Simulation summary

formula	symmetry	case	theory	average distance from each atom to its closest neighbor [Å]	distance between the top and bottom atomic planes of the slab [Å]	separation of the closest pair of atoms [Å]
niobium rhenium silicide (NbReSi4)	C2/m, monoclinic	(100) slab, 7.9 Å film	PBE	2.537	6.715	2.486
Cd2 S1 Se1 (11-20)	P3m1, trigonal	6.4 Å film	PBE	2.546	4.732	2.481
As1 In3 P1 Sb1 (010)	Cm, monoclinic	6.5 Å film	r²SCAN	2.612	5.143	2.521
intermetallic NiAg (110)	Pm-3m, cubic	12.7 Å film	PBEsol	2.567	11.26	2.550